Compound & Symmetry & Method & Magnetic moment per atom [μ_B/atom] \\
\hline
TlTiOF3 & Pmm2 & r2SCAN & 0.00 \\
SnGe2O6 & P-31m & HSE06 & 0.00 \\